According to GGA-PBE, monoclinic HfO2 has an energy relative to the Pca21 phase of -28.09 meV atom⁻¹.